* HfTiTe4 (space group Imma): HSE12s (remark: doubtful: it includes the strain energy of another functional's geometry) total-energy difference E − E_P2/c 23.22 meV per atom